Calculated properties

PBEsol predicts that ordered Si2.5Ge0.5N4 (space group No. 6) ((100)-plane biaxial strain: -2.4%, cell clamped out of plane) has an electron effective mass of 0.80 m₀.
PBE gives Ca2ZrTiO6 (space group Amm2) (on the lattice of Sr2ZrTiO6) an electron effective mass of 0.79 m₀.